HSE06 predicts that the point defect Ni_i in ordered Mg0.25Zn0.75Se in P-43m (an ordered alloy) (remark: a lower state may be missing; this method missed its lab check on levels) has a photoluminescence linewidth at 300 K for recombination of a valence-band hole with the defect in charge state 0 of 0.38 eV.
r2SCAN gives a Ga atom (bonded to 4 O; 3.76 Å from the defect) at interstitial H (charge -1; as H on metal; nearest metals In at 1.7 Å, Zn at 2.7 Å, Zn at 2.9 Å, Ga at 3.3 Å and Ga at 3.8 Å) in amorphous In-Ga-Zn oxide (In:Ga:Zn = 2:3:1) (remark: such values missed their lab check; a learned potential made the glass; usually not the lowest form at this charge; includes a lasting rearrangement of the glass) a ⁷¹Ga quadrupole coupling constant (C_Q) of 21.1 MHz and a quadrupolar asymmetry of 0.32.
HSE06-D3(BJ)//r2SCAN+rVV10 predicts that the reaction La-O-H* + GaMe3 → La-O-GaMe2* + CH4 (next cycle's ligand exchange; following O-H* + LaCp3 → O-La(C5H5)2* + CpH and then O-La(C5H5)2* + H2O → O-La(C5H5)(OH)* + CpH and then O-La(C5H5)(OH)* + H2O → O-La(OH)2* + CpH; the grafted La is bonded to two O and two OH of the surface) on α-cristobalite SiO2(101) slab with 4.9 single Si–OH groups per square nanometer of surface (1.63 nm² cell) (remark: r2SCAN+rVV10 missed its lab check on barriers; the starting surface has a lower form) has an intrinsic activation energy (adsorbed state to transition state) of 1.37 eV, an energy of the transition state with respect to the infinitely separated reactants of 0.05 eV and a back-reaction barrier from the surface-bound products of 1.30 eV.
r2SCAN on r2SCAN+rVV10 geometries gives the reaction Si-CH3 + HBr → Si-Br + CH4 of one molecule with one Si-CH3 bond in organosilicate glass (SiCOH) with CH3/Si = 1/3 (Si30C10O55H30 model) (at one 1.84 Å bond picked for a low product, with the attacked Si bonded to 3 O and 1 C, and the leaving C to 3 H and 1 Si at angles of 111°, 111° and 111° to the bond) (remark: not checked against measurements; the glass is a bond-switching model) an energy of the molecular precursor state relative to the gas-phase molecule plus the empty glass of -0.22 eV.
HSE06 predicts that an adatom of Sc on free-standing monolayer 2H-MoTe2 (remark: the same atoms are lower as another defect; such sites, shapes and spins missed their lab check) has a N_↑ − N_↓ (q = +2) of 1 Bohr magnetons, a d_min(Sc–Te) in charge state +2 of 2.80 Å, a vertical height of Sc above the outermost atomic layer of the monolayer, charge state +2 of 1.83 Å, an atomic charge of Sc by Bader partitioning, total charge +2 of 1.39 e, a N_↑ − N_↓ (q = +1) of 2 Bohr magnetons and a d_min(Sc–Te) in charge state +1 of 2.81 Å.
ωB97M-V//ωB97X-D3(BJ) gives the gas-phase dissociation CoCp(C4H6)⁺ → Co(C4H6)⁺ + Cp (ligand: butadiene) (remark: not checked against measurements; the double hybrid and the other functionals disagree) a reaction energy for dissociation at 0 K of 3.58 eV.
CCSD(T)//PBE0-D3(BJ) gives the gas-phase reaction RuF3 + NH3 → RuF2(NH2) + HF (remark: not checked against measurements; a ground state's spin is unsure; the program warned about an electronic state) a molar enthalpy of reaction, Δ_rH_m, at 298 K of -33.8 kJ/mol.
HISS predicts that the (P_C–Mg_Si) defect complex in 4H-SiC in P6_3mc (on the quasi-cubic site of C and the quasi-cubic site of Si, net spin 3 μB at charge +2 and 2 μB at charge +1) (remark: the spin is unsure; such barriers missed their lab check, and real ones can be far lower) has a classical hole trapping barrier from configuration-coordinate potential energy curves, defect charge +1 before capture of 0.01 eV and a hole capture barrier from Marcus theory (initial charge state +1) of 0.01 eV.
r2SCAN+rVV10 predicts that the band of the O-H stretch of hydrogen-bonded OH bonded to two Hf (the lower in wavenumber of 2 such; one mode per cell) at the reacting site after the step O-H* + O-HfCl3* → (O)2HfCl2* + HCl (earlier: HfCl4 binds at O-H and loses Cl as HCl; one surface proton had also moved) on OH-terminated monoclinic HfO2(001) (7.6 bridging OH nm⁻²) (1.1 nm² cell) (remark: such values missed their lab check in r2SCAN+rVV10; the product may have lower forms; rough for a hydrogen-bonded group) has an anharmonic frequency (Morse estimate) of 2703 cm-1.
r2SCAN gives the Cu-O pair (Cu on Ni's site and O off-centre on a vacant Ni site) in NiAl in Pm-3m (CsCl type structure, 108-site supercell, 4.39 Å apart, on lattice sites 4.96 Å apart, sharing 1 host neighbour, O beside 4 Al and 1 Ni) a minimum O-Al distance of 1.96 Å and a distance of the oxygen atom from its nominal lattice position of 1.15 Å.
harmonic transition-state theory on r2SCAN+rVV10//rev-vdW-DF2 predicts that the reaction Ru(CH2CHCHCH2)(PhEt)* → Ru(CH2CHCHCH)(PhEt)* + H* on Ru(0001) precovered with 10.1 H per nm² (1.59 nm² cell, PhEt: ethylbenzene) (remark: the same calculation in rev-vdW-DF2 missed its lab check on clean surfaces' barriers; an adsorbate's ring lies on the surface, and has nearly left its metal; the search may have missed a lower arrangement of the layer; may be too fast, as any rise to the separated fragments isn't counted) has a log10(k_f/s⁻¹) at 200 °C of 6.5, a log10(k_f/s⁻¹) at 300 °C of 7.5 and a log10(k_f/s⁻¹) at 400 °C of 8.2.
ωB97X-D3(BJ) predicts that an intermediate of the gas-phase protolysis WH2Cp2 + PH3 → WH(PH2)Cp2 + H2 (singlet, whose only reacting bonds are the old W-H and the new W-P) has a H–H distance (bond formed in the reaction) of 1.73 Å and a H–H Mayer bond order (bond formed in the reaction) of 0.03.
HSE06 gives interstitial O atom in the vicinity of the a-HfO2/a-InGa3Zn2O8 interface (0.0 Å into the amorphous HfO2 from interface 2, bonded to 2 O at charge +2, bonded to 2 Hf + 1 In + 1 Zn at charge -2) (remark: one site in one model; the glass itself may hold the carrier; its depth differs with its charge; this method missed its lab check) an E_t − E_v (+2/+1), a-InGa3Zn2O8 of 0.39 eV, a trap depth below the conduction band of amorphous InGa3Zn2O8, +2/+1 transition of 2.47 eV, an E_t − E_v (+2/+1), a-HfO2 of 0.32 eV and a trap depth below the conduction band of amorphous HfO2, +2/+1 transition of 5.23 eV.
optB88-vdW//rev-vdW-DF2 gives the reaction Ti(N(CH3)2)2Cl2* → Ti(N(CH3)2)Cl2* + N(CH3)2* on Si-terminated C54-TiSi2(111) precovered with 8.8 Si per nm² (1.36 nm² cell) (remark: the same calculation in rev-vdW-DF2 missed its lab check on clean surfaces' barriers; DFT didn't follow the whole path; it binds differently on the clean surface) a change in apparent activation energy relative to the clean surface, both measured from the gas phase of 0.84 eV.
PBEsol predicts that polar orthorhombic (Pca21) ZrO2 with Ge on 3.12% of the cation sites and Sn on 3.12% of the cation sites (stress-free, one quasi-random Zr30GeSnO64 cell, lowest unconstrained path found for polarization reversal in 32 formula units) (remark: not checked against measurements) has a ferroelectric switching energy barrier of 17.4 meV per formula unit.
r2SCAN+rVV10 gives the point defect Cu_Bi in rhombohedral Bi2Se3 (remark: the spin is unsure) a number of unpaired spins in charge state -1 of 1 and a number of unpaired spins in charge state -2 of 0.0.
PBE0-D3(BJ)//ωB97X-D3(BJ) gives the gas-phase protolysis NbH3Cp2 + N2H4 → NbH3(NH2NH)Cp + CpH (remark: the same calculation in ωB97M-V missed its lab check on transition metals' reaction enthalpies) a H(products) − H(reactants) at 298 K of 116.4 kJ/mol.
PBE0-D3(BJ)//ωB97X-D3(BJ) predicts that gaseous Mn(OH)(acac)⁻ (quintet, anion of: (acetylacetonato)(hydroxo)manganese) has an E_el(septet) − E_el(quintet) of 0.22 eV.
LAK + defect scattering theory predicts that the (V_Ta–N_i) defect complex in Al3Ta in I4/mmm (D022 structure) (remark: not checked against measurements; only the initial slope, as a whole at.% may add far less; spin-orbit coupling would change it) has a direction-averaged residual resistivity per atomic percent in the dilute limit of 125 μΩ cm per at.%.
r2SCAN on r2SCAN+rVV10 geometries predicts that a Si atom (bonded to 3 C and Cl) of intact adsorbed SiMe3Cl on bare Ta(110) (coverage 0.81 per nm²) (remark: at best metastable, as a reacted form is lower; a charge-transfer final state, so the main line may lie higher) has a net Bader charge of the core-ionized silicon atom, core-hole charge included of 1.60 e and a core-hole-induced increase in the adsorbate's Bader electron count (overestimates CT) of 0.89.
HSE06 predicts that an O vacancy with added 2 F near the interface of SiO2 on the polar faces of 4H-SiC (0.7 Å into the amorphous SiO2 from interface 2, the C face, (000-1), of 4H-SiC against SiO2) (remark: one site in one model) has a spin-only total magnetic moment of the supercell, charge state 0 of 0.00 Bohr magnetons.
CCSD(T)//ωB97X-D3(BJ) predicts that the gas-phase ligand exchange Ta(CH3)3Cl2 + Ga(CH3)3 → Ta(CH3)4Cl + Ga(CH3)2Cl (remark: not checked against measurements) has a H(products) − H(reactants) at 298 K of 49.6 kJ/mol.
ωB97M-V//ωB97X-D3(BJ) gives the gas-phase reaction Ga(CH3)2I + HI → Ga(CH3)I2 + CH4 a H(products) − H(reactants) at 298 K of -133.1 kJ/mol, a ΔG_r at 1 bar and 100 °C of -129.8 kJ/mol, a ΔG_r at 1 bar and 200 °C of -128.7 kJ/mol, a ΔG_r at 1 bar and 300 °C of -127.4 kJ/mol and a ΔG_r at 1 bar and 400 °C of -126.0 kJ/mol.
HSE06-D3(BJ)//r2SCAN+rVV10 gives the reaction O-Sn(NMe2)3* + H2O → O-Sn(NMe2)2(OH)* + HNMe2 (co-reactant's ligand exchange; following O-H* + Sn(NMe2)4 → O-Sn(NMe2)3* + HNMe2; the grafted Sn is bonded to two O of the surface) on amorphous InGaZnO4 surface with an OH density of 6.9 nm⁻² (1.16 nm² cell) (remark: not checked against measurements; one patch of a glass that a learned potential made) a reaction energy for the lowest-energy site found, between separated reactants and separated products of -0.38 eV.